Na$_3$Ca$_3$AsSb$_2$ (P$\bar{6}$2m) | RS-DDH | computed smallest valence-to-conduction band gap at the same k-point 1.852 eV
ordered Mg$_{0.5}$Cd$_{0.5}$S (P3m1), uniaxially strained by -2% along [1$\bar{1}$00] | RS-DDH | computed smallest valence-to-conduction band gap at the same k-point 3.304 eV
BaO (P63/mmc), started as wurtzite | DFT-LDA | computed smallest valence-to-conduction band gap at the same k-point 2.036 eV; vs lab value: BaO (NaCl type, Fm-3m): smallest direct gap = 3.98 eV (single crystal, 2 K, direct gap at X point)
InAlMo2O8 (P-3m1), -0.5% biaxial strain in the (0001) plane | DFT-LDA | computed smallest valence-to-conduction band gap at the same k-point 3.410 eV